First-principles data

4H-SiC (P63mc), Al on Si's site, 4H polytype, hexagonal (h) Si site, charge -1 by DFT (PBEsol) -> on-site force constant of Al (softest direction) 18.9 eV/Å², on-site force constant of Al (intermediate direction) 19.6 eV/Å², on-site force constant of Al (stiffest direction) 19.6 eV/Å²
B4 ZnO, Al at the Zn position, charge +1 by hybrid DFT (HSE06) -> on-site force constant of Al (softest direction) 23.7 eV/Å², on-site force constant of Al (intermediate direction) 24.9 eV/Å², on-site force constant of Al (stiffest direction) 24.9 eV/Å²
β-Ga2O3 (C2/m), Al on Ga's site, tetrahedral Ga site, neutral by hybrid DFT (HSE06) -> on-site force constant of Al (softest direction) 22.7 eV/Å², on-site force constant of Al (intermediate direction) 26.8 eV/Å², on-site force constant of Al (stiffest direction) 29.8 eV/Å²
cubic BAs (F-43m), interstitial Al, charge +1 by hybrid DFT (HSE06) (remark: rough, as its electronic state depends on the k-points; the force constants are rough) -> on-site force constant of Al (softest direction) 14.8 eV/Å², on-site force constant of Al (intermediate direction) 14.8 eV/Å², on-site force constant of Al (stiffest direction) 16.3 eV/Å²